Task: estimate the RPBE on rescaled PBEsol geometries result for atomic hydrogen adsorbed on the (111) surface of platinum (space group Fm-3m, No. 225) (unreconstructed, with the B step (close-packed, with a triangular microfacet), on the vicinal (332) surface with terraces 12.8 Å wide, one H per 8.3 Å of step, with H at the step, in an hcp hollow, bonded to 1 Pt of the step's edge and 2 Pt of the terrace) (remark: not checked against measurements; a single point with large forces left, so relaxing it would change the energy).
Answer: E − E(most stable terrace site) 0.12 eV

Task: estimate the DFT (PBEsol) result for adsorbed atomic N on the (111) surface of Cu (space group Fm-3m) (unreconstructed, with the A step (close-packed, with a square microfacet), on the vicinal (557) surface with terraces 12.4 Å wide, one N per 7.6 Å of step, with N in the terrace's middle, in an hcp hollow, bonded to 3 Cu of the terrace) (remark: not checked against measurements).
Answer: E − E(most stable terrace site) 0.11 eV

Q: What does r2SCAN+rVV10 on rescaled PBEsol geometries give for atomic hydrogen adsorbed on the (0001) surface of elemental ruthenium (space group P6<sub>3</sub>/mmc, No. 194) (unreconstructed, with the A step (close-packed, with a square microfacet), on the vicinal (01-19) surface with terraces 10.5 Å wide on average, between A and B steps in turn, one H per 8.1 Å of step, with H at the step, in an fcc hollow, bonded to 1 Ru of the step's edge and 2 Ru of the terrace) (remark: not checked against measurements)?
A: The E − E(most stable terrace site) is 0.06 eV.

Q: What does r2SCAN+rVV10 on rescaled PBEsol geometries give for atomic oxygen adsorbed on the (111) surface of elemental rhodium (space group Fm-3m, No. 225) (unreconstructed, with the B step (close-packed, with a triangular microfacet), on the vicinal (332) surface with terraces 12.3 Å wide, one O per 8.0 Å of step, with O at the step, bonded to 2 Rh of the step's edge) (remark: not checked against measurements; run without spin, though the metal is nearly magnetic)?
A: The E − E(most stable terrace site) is -0.12 eV.